Relaxed structures from a DFT study of In on Al's site near the interface of amorphous Al2O3 on amorphous InGa3Zn2O8

They can include metastable forms and reference structures, such as a clean host or a free molecule. Learned potentials proposed many of the starting structures, and made any amorphous part.

A periodic cell (Al51Ga30In11O158Zn20, charge -1, net moment 1 μB), relaxed in r2SCAN:
270
Lattice="11 0 0 0 11 0 0 0 25.3497" pbc="T T T"
Ga 8.369 3.902 0.223
O 7.87 9.383 0.211
O 0.293 9.908 0.27
In 2.511 3.903 0.434
Zn 7.578 0.342 0.714
Zn 3.622 0.677 0.689
O 5.609 7.187 0.721
Ga 9.588 9.098 0.916
Ga 5.541 5.232 0.959
Ga 3.432 7.338 1.009
O 8.947 5.463 1.142
O 5.785 3.196 1.201
O 3.683 5.466 1.157
O 1.512 7.729 1.198
In 10.981 6.191 1.259
O 8.98 2.817 1.602
O 2.995 2.29 1.667
Zn 10.922 2.863 1.696
O 3.296 10.092 1.713
O 0.363 0.983 1.761
Zn 1.439 9.717 1.9
O 8.981 10.563 2.115
O 6.265 0.352 2.162
O 0.794 4.456 2.305
O 9.848 7.801 2.307
Ga 6.023 2.093 2.612
O 6 5.505 2.796
Zn 8.289 6.403 2.75
O 3.918 7.812 2.78
O 7.24 8.001 3.073
Ga 10.276 0.378 3.158
Zn 8.7 3.661 3.277
Ga 5.61 7.282 3.327
Ga 2.807 2.007 3.447
Ga 3.838 9.855 3.442
In 7.275 10.013 3.457
O 0.365 9.828 3.588
O 0.923 6.716 3.841
O 4.631 2.534 3.853
O 7.264 2.456 3.928
Zn 4.746 4.571 3.882
Ga 10.684 8.074 3.944
O 2.838 0.336 4.108
Ga 1.251 4.809 4.063
O 9.99 1.88 4.25
O 8.719 5.243 4.282
Zn 2.762 7.142 4.327
O 5.407 9.779 4.386
O 1.74 2.948 4.561
O 3.088 5.22 4.659
O 8.659 10.692 4.897
O 2.941 8.918 5.024
Zn 1.584 10.345 5.126
Ga 8.294 1.527 5.197
O 5.158 7.23 5.153
Ga 5.47 2.454 5.555
O 5.882 4.265 5.596
O 9.959 7.982 5.593
Zn 10.685 2.902 5.846
O 0.494 4.697 5.8
Ga 4.613 8.86 5.965
O 6.638 1.15 6.107
In 7.799 5.001 6.181
Zn 4.793 5.851 6.377
O 8.734 2.874 6.48
In 2.414 3.855 6.519
Zn 10.71 6.333 6.54
O 4.024 2.435 6.718
In 9.091 9.568 6.67
O 0.497 10.285 6.663
O 4.506 10.46 6.979
O 7.042 9.16 7.168
O 1.334 7.075 7.33
O 0.925 2.446 7.412
Ga 6.287 10.816 7.38
O 9.175 5.744 7.48
O 6.309 6.013 7.623
Zn 1.47 0.571 7.734
O 3.631 5.094 7.721
Ga 0.822 8.735 7.745
O 4.184 8.052 7.764
O 8.805 0.236 8.07
Ga 4.41 1.919 8.433
In 8 2.213 8.448
O 10.083 8.807 8.445
Zn 2.834 6.71 8.605
O 6.091 1.164 8.699
In 6.154 7.833 8.746
Ga 3.819 9.798 8.654
O 3.104 0.752 8.882
Ga 5.42 4.826 8.895
O 1.984 9.553 8.864
O 7.089 3.987 9.089
Ga 0.334 2.732 9.178
Zn 8.734 5.092 9.213
O 9.612 3.215 9.511
O 4.476 3.3 9.638
O 5.433 9.703 9.619
O 0.203 0.886 9.695
O 1.597 3.954 9.776
Ga 9.554 10.925 9.772
O 4.863 6.298 9.923
Ga 9.453 7.917 9.911
O 7.708 7.432 10.037
Zn 1.861 0.103 10.351
O 9.909 6.207 10.414
O 1.875 6.982 10.393
Zn 6.251 0.223 10.562
O 8.164 0.972 10.566
Ga 3.068 3.368 10.803
O 9.833 9.479 10.977
In 0.671 5.394 11.065
O 2.914 9.861 11.303
O 2.441 1.789 11.531
In 9.097 2.546 11.644
Ga 4.557 6.313 11.715
Zn 7.923 6.29 11.721
Ga 2.112 8.289 11.678
O 10.99 3.454 11.947
O 3.576 4.67 12.028
O 5.296 0.998 12.084
O 8.247 4.434 12.182
Zn 3.616 0.193 12.528
O 6.139 6.848 12.486
O 3.456 7.462 12.652
O 10.277 1.075 12.842
Ga 1.044 1.624 12.789
Ga 9.91 9.138 12.832
O 8.593 7.824 12.963
O 0.666 8.334 12.955
O 0.52 5.644 13.173
Ga 6.183 1.843 13.416
O 1.919 0.142 13.525
Ga 6.871 8.227 13.549
Al 0.032 4.048 13.639
O 8.029 2.095 13.652
O 6.006 3.657 13.683
Zn 4.126 4.115 13.763
O 6.626 10.014 13.794
Al 7.845 4.056 13.861
O 1.289 2.903 14.084
Al 0.683 7.024 14.191
O 9.76 10.017 14.448
Ga 9.471 0.941 14.605
O 9.579 4.004 14.619
In 3.84 7.641 14.676
O 7.565 5.564 14.836
O 5.552 1.35 15.143
O 4.298 5.625 15.051
O 5.986 7.596 15.134
O 3.483 9.615 15.143
O 2.039 6.675 15.194
Al 2 10.583 15.164
O 10.375 7.28 15.308
Al 6.531 10.84 15.322
O 3.326 3.41 15.519
Al 5.957 5.764 15.663
Al 8.834 6.488 15.763
O 8.121 0.365 15.933
O 10.591 1.9 15.915
Al 1.479 2.542 15.863
Al 2.611 5.115 15.895
Al 10.028 8.991 15.946
O 2.314 1.009 16.1
O 0.745 9.673 16.07
Al 4.843 2.693 16.185
O 0.902 4.28 16.193
O 8.369 8.213 16.162
Al 9.912 3.574 16.42
O 5.896 4.104 16.524
O 5.84 9.812 16.547
Al 6.686 8.222 16.783
Al 4.155 9.47 16.806
O 8.194 2.869 16.965
O 9.083 5.184 16.963
O 4.148 7.751 17.064
O 6.773 6.367 17.223
Al 7.417 4.409 17.402
Al 8.078 1.213 17.497
O 2.758 5.349 17.632
O 4.41 1.952 17.687
O 2.974 10.253 17.727
Al 1.232 9.649 17.815
O 1.648 2.558 17.869
Al 2.771 1.07 17.972
Al 1.292 4.374 18.238
Al 2.998 7.02 18.172
O 1.522 7.976 18.246
O 10.314 9.128 18.15
O 10.394 3.471 18.253
O 6.645 0.629 18.351
O 9.467 0.829 18.519
O 6.966 8.547 18.509
O 0.981 0.226 18.639
Al 0.028 1.831 18.603
O 0.234 5.758 18.586
Al 9.593 5.068 18.979
Al 7.37 6.84 18.968
Al 10.87 7.453 18.974
O 7.63 4.783 19.12
O 9.112 6.875 19.121
Al 5.245 1.57 19.235
Al 6.497 10.081 19.416
Al 9.578 10.261 19.375
O 3.51 0.97 19.718
O 4.838 9.378 19.669
O 3.58 6.838 19.808
O 6.073 2.925 20.141
O 1.976 4.284 20.051
O 6.073 6.454 20.117
O 0.559 1.908 20.318
O 8.08 10.099 20.255
Al 1.087 0.164 20.521
Al 6.249 4.711 20.537
O 5.835 0.478 20.645
O 2.208 9.756 20.608
O 9.907 4.712 20.701
O 0.306 7.505 20.694
Al 5.02 7.851 20.659
Al 3.883 10.485 20.699
Al 3.043 5.508 20.811
O 10.545 10.332 20.815
Al 1.421 3.077 21.238
O 4.47 4.61 21.383
Al 6.677 1.836 21.496
Al 0.167 5.837 21.56
Al 1.843 8.163 21.551
O 6.365 8.602 21.631
O 1.928 6.269 21.945
O 3.705 8.24 21.904
Al 7.722 9.588 21.916
O 8.355 2.357 21.978
O 7.288 4.891 22.043
Al 8.971 4.227 22.152
O 1.121 0.393 22.317
O 2.785 2.464 22.255
O 0.549 4.019 22.414
O 4.024 10.951 22.5
Al 10.733 10.18 22.625
Al 4.223 3.413 22.667
O 9.203 9.064 22.747
O 5.72 2.484 22.849
O 9.884 6.044 22.783
O 7.212 0.113 22.874
Al 2.592 0.847 23.064
O 0.92 8.825 23.052
O 5.087 6.396 23.421
Al 8.546 1.38 23.473
Al 6.661 5.777 23.452
Al 4.3 7.917 23.502
Al 5.481 10.812 23.54
Al 9.334 7.477 23.565
O 10.04 0.492 23.893
O 9.339 3.769 23.939
Al 0.103 3.99 24.08
O 7.662 7.117 24.054
O 5.465 9.152 24.163
O 4.107 3.506 24.427
O 2.967 8.015 24.647
O 2.176 0.58 24.718
Al 5.765 2.617 24.768
O 6.698 4.584 24.825
Al 1.14 8.388 24.793
O 5.185 0.884 24.903
O 7.593 1.939 24.869
O 0.977 5.193 25.004
O 10.35 7.71 24.998
O 0.571 2.614 25.089
Al 6.659 8.203 25.081
Al 0.463 0.766 25.239

A periodic cell (Al51Ga30In11O158Zn20), relaxed in r2SCAN:
270
Lattice="11 0 0 0 11 0 0 0 25.3497" pbc="T T T"
O 7.871 9.377 0.202
Ga 8.338 3.912 0.281
O 0.292 9.912 0.282
In 2.516 3.898 0.438
Zn 7.542 0.32 0.669
Zn 3.615 0.675 0.703
O 5.596 7.193 0.652
Ga 9.588 9.099 0.921
Ga 5.54 5.247 0.963
Ga 3.449 7.352 0.997
O 3.684 5.474 1.135
O 8.951 5.486 1.116
O 5.811 3.207 1.208
O 1.529 7.736 1.184
In 10.997 6.202 1.269
O 8.996 2.836 1.635
O 3.007 2.293 1.685
Zn 10.939 2.873 1.72
O 3.291 10.086 1.721
O 0.359 0.992 1.78
Zn 1.434 9.708 1.918
O 8.98 10.556 2.122
O 6.276 0.354 2.167
O 0.801 4.468 2.325
O 9.857 7.797 2.31
Ga 6.034 2.093 2.62
O 5.993 5.528 2.795
Zn 8.29 6.389 2.761
O 3.931 7.805 2.777
O 7.244 7.997 3.063
Ga 10.27 0.376 3.173
Zn 8.721 3.627 3.339
Ga 5.614 7.3 3.371
Ga 2.819 2.007 3.467
Ga 3.833 9.853 3.452
In 7.281 10.011 3.459
O 0.364 9.83 3.604
O 4.644 2.532 3.866
Zn 4.759 4.571 3.894
O 0.917 6.715 3.852
O 7.264 2.432 3.955
Ga 10.679 8.076 3.959
O 2.833 0.332 4.119
Ga 1.262 4.806 4.089
O 9.987 1.875 4.279
O 8.7 5.234 4.299
Zn 2.761 7.14 4.32
O 5.41 9.752 4.381
O 1.752 2.946 4.582
O 3.097 5.223 4.661
O 8.658 10.68 4.915
O 2.938 8.915 5.022
Ga 8.287 1.505 5.231
O 5.158 7.229 5.184
Zn 1.586 10.352 5.162
Ga 5.482 2.444 5.572
O 5.889 4.26 5.604
O 9.934 7.972 5.596
O 0.497 4.684 5.823
Zn 10.677 2.892 5.905
Ga 4.598 8.859 5.983
O 6.638 1.136 6.15
In 7.785 4.997 6.214
Zn 4.771 5.837 6.391
O 8.732 2.857 6.502
In 2.401 3.827 6.555
Zn 10.709 6.335 6.558
O 4.039 2.444 6.735
In 9.105 9.569 6.701
O 0.478 10.266 6.677
O 4.493 10.46 6.98
O 7.056 9.17 7.189
O 1.344 7.071 7.329
Ga 6.26 10.8 7.443
O 0.926 2.422 7.46
O 9.178 5.721 7.487
O 6.286 6.016 7.636
O 3.609 5.09 7.727
O 4.166 8.061 7.786
Ga 0.827 8.719 7.774
Zn 1.387 0.511 7.886
O 8.857 0.237 8.113
O 10.081 8.748 8.436
Ga 4.412 1.938 8.457
In 8.004 2.197 8.476
Zn 2.832 6.699 8.63
O 6.091 1.187 8.725
Ga 3.798 9.816 8.671
In 6.136 7.836 8.758
O 3.133 0.756 8.915
Ga 5.429 4.841 8.934
O 1.96 9.601 8.871
O 7.099 3.993 9.065
Ga 0.352 2.741 9.243
Zn 8.755 5.086 9.237
O 9.613 3.203 9.509
O 5.463 9.745 9.563
O 0.253 0.879 9.739
O 4.471 3.325 9.654
O 1.584 4.028 9.749
Ga 9.572 10.975 9.837
Ga 9.428 7.931 9.924
O 4.852 6.311 9.953
O 7.689 7.428 10.034
O 9.901 6.227 10.426
O 1.885 7.008 10.402
Zn 2.03 0.212 10.513
Zn 6.187 0.255 10.611
O 8.146 1.005 10.576
Ga 3.043 3.425 10.802
O 9.793 9.493 10.981
In 0.672 5.441 11.092
O 3.017 9.818 11.313
O 2.328 1.903 11.493
In 9.063 2.585 11.666
Zn 7.881 6.308 11.732
Ga 2.139 8.291 11.719
Ga 4.514 6.357 11.76
O 10.914 3.561 11.926
O 3.553 4.705 12.027
O 5.22 0.896 12.159
O 8.158 4.444 12.172
O 6.115 6.882 12.489
O 10.228 1.142 12.835
Ga 1.03 1.619 12.806
O 3.411 7.438 12.761
Ga 9.9 9.132 12.841
O 0.644 8.333 12.929
Zn 3.776 10.709 12.898
O 8.563 7.839 12.965
O 0.608 5.657 13.206
Ga 6.122 1.812 13.436
O 1.803 0.119 13.474
Al 0.01 4.085 13.63
Ga 6.841 8.231 13.574
O 7.975 2.106 13.662
O 5.948 3.635 13.691
Zn 4.094 4.16 13.765
Al 7.783 4.05 13.857
O 6.558 10.002 13.851
O 1.257 2.933 14.058
Al 0.737 7.056 14.201
O 9.729 10.028 14.446
Ga 9.404 0.943 14.597
O 9.546 4.045 14.603
O 3.569 9.768 14.667
O 7.528 5.554 14.842
In 3.841 7.773 14.857
O 4.266 5.677 15.066
Al 2.063 10.58 15.121
O 5.497 1.345 15.166
O 5.997 7.593 15.176
O 2.032 6.75 15.298
O 10.374 7.271 15.259
Al 6.404 10.808 15.392
O 3.3 3.435 15.505
Al 5.926 5.771 15.677
Al 8.852 6.455 15.714
Al 1.448 2.56 15.821
O 8.036 0.351 15.933
O 10.549 1.91 15.89
Al 2.596 5.134 15.881
Al 10.042 8.975 15.919
O 2.291 1.039 16.04
O 0.788 9.619 15.996
Al 4.81 2.707 16.174
O 0.872 4.292 16.175
O 8.399 8.178 16.167
Al 9.878 3.568 16.4
O 5.868 4.108 16.526
O 5.776 9.745 16.634
Al 6.745 8.207 16.782
O 8.17 2.861 16.974
O 9.063 5.182 16.964
O 4.09 7.736 17.152
O 6.748 6.356 17.253
Al 7.394 4.403 17.396
Al 8.041 1.193 17.497
O 2.959 10.249 17.524
O 2.736 5.291 17.631
O 4.408 1.952 17.683
Al 4.396 9.367 17.657
Al 1.236 9.633 17.733
O 1.632 2.548 17.836
Al 2.764 1.067 17.889
O 10.306 9.123 18.097
O 10.397 3.478 18.24
Al 1.248 4.354 18.203
Al 2.904 6.943 18.172
O 1.51 7.996 18.291
O 6.641 0.581 18.404
O 9.482 0.835 18.467
O 6.954 8.518 18.543
O 0.991 0.197 18.591
Al 0.032 1.821 18.557
O 0.23 5.776 18.555
Al 9.594 5.07 18.95
Al 7.358 6.796 18.982
Al 10.848 7.461 18.977
O 7.614 4.759 19.126
O 9.098 6.868 19.137
Al 5.247 1.537 19.224
Al 9.629 10.288 19.334
O 4.734 9.371 19.445
Al 6.546 9.999 19.573
O 3.471 0.931 19.664
O 3.563 6.806 19.794
O 1.939 4.288 20.053
O 6.098 2.832 20.195
O 6.067 6.413 20.15
O 0.564 1.888 20.277
O 8.163 10.225 20.271
Al 1.13 0.155 20.474
Al 6.254 4.638 20.541
O 5.715 0.385 20.642
Al 4.986 7.795 20.583
O 2.248 9.751 20.605
O 9.924 4.727 20.678
O 0.3 7.483 20.705
Al 3.909 10.516 20.716
Al 3.04 5.474 20.814
O 10.607 10.287 20.774
Al 1.408 3.054 21.218
O 6.364 8.808 21.26
O 4.468 4.564 21.365
Al 1.84 8.169 21.533
Al 6.701 1.7 21.568
Al 0.184 5.818 21.559
O 3.755 8.272 21.85
Al 7.741 9.667 21.906
O 8.38 2.374 21.957
O 7.301 4.873 22.04
O 1.95 6.274 21.954
Al 8.98 4.226 22.099
O 2.776 2.459 22.247
O 1.116 0.407 22.285
O 0.538 3.993 22.409
O 3.992 10.957 22.527
Al 10.741 10.206 22.595
Al 4.23 3.379 22.66
O 9.197 9.081 22.738
O 7.12 0.147 22.786
O 9.895 5.981 22.822
O 5.72 2.451 22.87
O 0.922 8.839 23.041
Al 2.566 0.854 23.068
O 5.109 6.416 23.316
Al 6.667 5.767 23.431
Al 9.355 7.473 23.545
Al 4.295 7.915 23.469
Al 5.468 10.835 23.534
Al 8.777 1.737 23.574
O 10.082 0.563 23.914
O 9.348 3.609 23.934
O 7.663 7.135 23.983
O 5.52 9.133 24.045
Al 0.119 3.995 24.082
O 4.11 3.491 24.427
O 2.98 8.034 24.626
O 2.173 0.583 24.726
Al 5.763 2.599 24.776
O 6.708 4.609 24.827
Al 1.143 8.405 24.787
O 5.205 0.858 24.942
O 7.594 1.961 24.89
O 0.974 5.202 25.008
O 10.354 7.718 24.987
Al 6.671 8.204 25.039
O 0.598 2.633 25.113
Al 0.471 0.772 25.265

A periodic cell (Al51Ga30In11O158Zn20, charge -1, net moment 1 μB), relaxed in r2SCAN:
270
Lattice="11 0 0 0 11 0 0 0 25.3497" pbc="T T T"
O 7.879 9.385 0.182
Ga 8.337 3.927 0.278
O 0.297 9.916 0.269
In 2.511 3.903 0.451
O 5.585 7.191 0.615
Zn 7.571 0.334 0.68
Zn 3.618 0.672 0.71
Ga 9.592 9.103 0.915
Ga 5.537 5.249 0.962
Ga 3.454 7.361 0.991
O 3.683 5.482 1.123
O 8.958 5.501 1.093
O 5.814 3.214 1.2
O 1.534 7.742 1.174
In 0.009 6.205 1.28
O 8.995 2.844 1.619
O 3.013 2.289 1.68
Zn 10.935 2.865 1.729
O 3.296 10.069 1.703
O 0.358 0.985 1.778
Zn 1.433 9.717 1.917
O 8.985 10.566 2.102
O 6.277 0.359 2.153
O 0.828 4.455 2.302
O 9.858 7.804 2.299
Ga 6.034 2.098 2.616
Zn 8.29 6.395 2.747
O 5.994 5.535 2.786
O 3.938 7.801 2.772
O 7.238 8.008 3.018
Ga 10.265 0.371 3.185
Zn 8.74 3.622 3.342
Ga 5.621 7.304 3.382
Ga 3.835 9.843 3.441
Ga 2.824 2.006 3.466
In 7.282 10.018 3.455
O 0.366 9.826 3.6
O 0.912 6.708 3.811
O 7.269 2.44 3.941
O 4.646 2.533 3.86
Zn 4.763 4.577 3.896
Ga 10.676 8.072 3.955
O 2.834 0.322 4.098
Ga 1.266 4.798 4.079
O 9.986 1.901 4.258
O 8.707 5.247 4.28
Zn 2.751 7.138 4.31
O 5.412 9.741 4.37
O 1.754 2.945 4.575
O 3.095 5.23 4.652
O 8.686 10.691 4.889
O 2.943 8.908 5.015
Ga 8.288 1.513 5.224
O 5.18 7.224 5.191
Zn 1.593 10.349 5.16
Ga 5.479 2.447 5.573
O 5.889 4.263 5.597
O 9.934 7.966 5.591
O 0.493 4.691 5.809
Zn 10.673 2.897 5.904
Ga 4.603 8.854 5.981
O 6.635 1.125 6.123
In 7.794 5.01 6.197
Zn 4.782 5.833 6.399
O 8.722 2.868 6.496
In 2.398 3.834 6.559
Zn 10.711 6.335 6.56
O 4.034 2.441 6.732
In 9.111 9.574 6.694
O 0.487 10.258 6.679
O 4.495 10.458 6.973
O 7.056 9.168 7.18
O 1.346 7.067 7.336
Ga 6.267 10.803 7.428
O 0.918 2.425 7.453
O 9.181 5.725 7.493
O 6.298 6.007 7.646
O 3.619 5.088 7.736
O 4.169 8.057 7.779
Ga 0.83 8.716 7.784
Zn 1.388 0.518 7.873
O 8.847 0.24 8.109
O 10.082 8.752 8.441
Ga 4.407 1.937 8.454
In 7.997 2.207 8.473
Zn 2.837 6.698 8.632
O 6.088 1.183 8.717
Ga 3.8 9.813 8.662
In 6.141 7.838 8.754
O 3.127 0.751 8.91
Ga 5.429 4.837 8.944
O 1.966 9.586 8.891
O 7.095 3.992 9.12
Ga 0.347 2.736 9.235
Zn 8.749 5.084 9.234
O 9.61 3.204 9.516
O 5.45 9.736 9.574
O 0.248 0.876 9.741
O 4.469 3.315 9.663
O 1.582 4.019 9.756
Ga 9.565 10.969 9.833
Ga 9.426 7.93 9.925
O 4.848 6.314 9.957
O 7.683 7.447 10.054
O 9.886 6.225 10.445
O 1.884 7.002 10.411
Zn 2.018 0.201 10.501
Zn 6.185 0.249 10.607
O 8.138 0.996 10.586
Ga 3.039 3.415 10.806
O 9.797 9.489 10.991
In 0.665 5.434 11.085
O 3.001 9.824 11.339
O 2.337 1.889 11.507
In 9.056 2.584 11.657
Zn 7.884 6.301 11.728
Ga 2.134 8.289 11.72
Ga 4.511 6.355 11.76
O 10.913 3.55 11.931
O 3.555 4.699 12.032
O 5.22 0.89 12.17
O 8.162 4.441 12.193
O 6.114 6.868 12.502
O 10.222 1.146 12.848
Ga 1.025 1.62 12.804
O 3.409 7.434 12.766
Ga 9.899 9.125 12.841
O 0.646 8.331 12.945
Zn 3.758 10.725 12.905
O 8.567 7.824 12.988
O 0.604 5.651 13.21
Ga 6.123 1.807 13.442
O 1.792 0.127 13.497
Al 0.004 4.08 13.628
Ga 6.841 8.223 13.574
O 7.973 2.104 13.684
O 5.947 3.628 13.715
Zn 4.093 4.157 13.765
Al 7.783 4.04 13.871
O 6.563 9.992 13.863
O 1.251 2.932 14.068
Al 0.739 7.049 14.203
O 9.727 10.024 14.449
Ga 9.405 0.941 14.6
O 9.55 4.048 14.617
O 3.564 9.767 14.681
O 7.526 5.543 14.859
In 3.842 7.771 14.852
O 4.265 5.672 15.074
Al 2.058 10.578 15.133
O 5.498 1.339 15.177
O 5.997 7.587 15.184
O 2.033 6.746 15.304
O 10.379 7.264 15.268
Al 6.407 10.804 15.398
O 3.299 3.43 15.511
Al 5.923 5.768 15.684
Al 8.857 6.447 15.714
Al 1.446 2.558 15.825
O 8.039 0.344 15.943
O 10.55 1.908 15.905
Al 2.599 5.131 15.885
Al 10.042 8.97 15.911
O 0.78 9.62 16.01
O 2.289 1.037 16.053
Al 4.811 2.703 16.178
O 0.876 4.289 16.191
O 8.403 8.169 16.175
Al 9.879 3.567 16.407
O 5.863 4.106 16.541
O 5.777 9.741 16.64
Al 6.746 8.202 16.784
O 8.168 2.86 16.979
O 9.064 5.182 16.973
O 4.09 7.733 17.154
O 6.745 6.353 17.261
Al 7.393 4.404 17.399
Al 8.041 1.192 17.501
O 2.955 10.244 17.534
O 2.74 5.29 17.637
O 4.406 1.948 17.688
Al 4.394 9.364 17.657
Al 1.232 9.63 17.745
O 1.633 2.548 17.848
Al 2.761 1.064 17.896
O 10.309 9.121 18.119
O 10.395 3.477 18.246
Al 1.248 4.354 18.203
Al 2.905 6.942 18.175
O 1.51 7.991 18.295
O 6.641 0.579 18.405
O 9.48 0.836 18.474
O 6.958 8.516 18.545
O 0.988 0.198 18.596
Al 0.031 1.822 18.559
O 0.229 5.776 18.558
Al 9.594 5.068 18.954
Al 7.358 6.795 18.985
Al 10.846 7.46 18.982
O 7.615 4.754 19.13
O 9.098 6.864 19.145
Al 5.245 1.532 19.227
Al 9.628 10.29 19.343
O 4.734 9.367 19.445
Al 6.544 9.995 19.575
O 3.468 0.926 19.67
O 3.565 6.805 19.797
O 1.937 4.292 20.056
O 6.066 6.409 20.148
O 6.099 2.827 20.193
O 0.561 1.892 20.281
O 8.161 10.227 20.275
Al 1.129 0.16 20.478
Al 6.253 4.634 20.54
O 5.713 0.381 20.64
Al 4.988 7.791 20.589
O 2.239 9.75 20.597
O 9.928 4.722 20.68
O 0.299 7.482 20.708
Al 3.905 10.505 20.72
Al 3.04 5.474 20.816
O 10.604 10.297 20.782
Al 1.408 3.057 21.221
O 6.368 8.804 21.256
O 4.466 4.556 21.355
Al 1.838 8.173 21.535
Al 6.702 1.696 21.569
Al 0.187 5.817 21.564
O 3.755 8.292 21.844
Al 7.739 9.667 21.909
O 8.379 2.374 21.953
O 7.3 4.874 22.035
O 1.954 6.281 21.955
Al 8.978 4.229 22.099
O 2.777 2.461 22.244
O 1.122 0.41 22.285
O 0.547 4.003 22.411
O 3.991 10.959 22.525
Al 10.741 10.213 22.602
Al 4.229 3.381 22.661
O 9.198 9.083 22.736
O 7.113 0.147 22.779
O 9.888 5.985 22.815
O 5.719 2.454 22.864
O 0.923 8.844 23.036
Al 2.569 0.859 23.072
O 5.111 6.426 23.263
Al 6.663 5.774 23.424
Al 9.354 7.476 23.545
Al 4.298 7.922 23.463
Al 5.466 10.841 23.535
Al 8.783 1.749 23.574
O 10.082 0.567 23.905
O 9.351 3.612 23.922
O 7.66 7.142 23.973
O 5.522 9.139 24.037
Al 0.121 3.997 24.085
O 4.108 3.5 24.422
O 2.981 8.034 24.612
O 2.175 0.588 24.726
Al 5.761 2.604 24.774
O 6.706 4.616 24.814
Al 1.145 8.407 24.784
O 5.193 0.868 24.932
O 7.591 1.963 24.879
O 0.974 5.208 25.001
O 10.36 7.721 24.979
Al 6.675 8.213 25.036
O 0.593 2.631 25.108
Al 0.475 0.774 25.269
